DFT results

GeF2 (Fm-3m) by HSE06 -> calculated minimum direct energy gap 5.448 eV
trigonal PbCdSSe (P3m1), +0.5% uniaxial strain along [11-20] by PBE -> mean atomic volume 26 A^3/atom